[HSE06] amorphous Si30.2Y4.9O59N5.8 (remark: a learned potential made the glass): computed gap with tail states = 5.027 eV
[HSE06] amorphous Hf2Si2N2O5, interstitial N, site-averaged (remark: this method missed its lab check in oxides; a learned potential made the glass): vertical level above valence band (charge -1 to 0) = 0.63 eV, vertical level below conduction band (charge -1 to 0) = 3.70 eV, vertical level above valence band (charge -2 to -3) = 3.41 eV, vertical level below conduction band (charge -2 to -3) = 0.98 eV, vertical level above valence band (charge -3 to -2) = 0.92 eV, vertical level below conduction band (charge -3 to -2) = 3.34 eV